{"formula": "Cl₂Co₂O₃Te", "sg": "P2₁/m", "xc": "rVV10", "remark": "doubtful: it relaxed to a cell whose proportions differ from the given one's by over 8%", "volume [Å³/atom]": 17.2}
{"formula": "CsI₄In₂Tl", "sg": "P2/m", "case": "neutral Cs vacancy, 32-atom host supercell", "xc": "WC", "total spin magnetic moment of the cell [Bohr magnetons]": 0.996, "maximum spin magnetic moment on a single atom [Bohr magnetons]": 0.325}
{"formula": "Cu2ZnCdGa2S6", "sg": "P1", "xc": "HSEsol", "longitudinal acoustic velocity (polycrystalline average) [km/s]": 5.244, "polycrystalline shear wave velocity [km/s]": 2.700, "elastic Debye temperature θ_D [K]": 334.8}
{"formula": "LaYAl2", "sg": "I4/mmm", "xc": "revTPSS", "DOS near E_F (about ±0.4 eV) [states/eV per atom]": 0.451}
{"formula": "C₃Nb₂Y₂", "sg": "P1̄", "case": "neutral C vacancy (next to 2 Nb), 35-atom host supercell", "xc": "HSE", "DOS near E_F (about ±0.4 eV) [states/eV per atom]": 0.401}
{"formula": "MnP-type IrSi", "case": "(0 1 0) facet, film thickness 6.5 Å", "xc": "r²SCAN", "E_surf [J/m²]": 2.01}
{"formula": "CoTeBr", "sg": "C2/m", "case": "sheet, 1 layer", "xc": "rVV10", "CBM depth below vacuum [eV]": 4.59}
{"formula": "Co₂Cu₂Ni", "sg": "R3̄m", "xc": "GGA-PBEsol", "ΔH_f [eV atom⁻¹]": 0.06}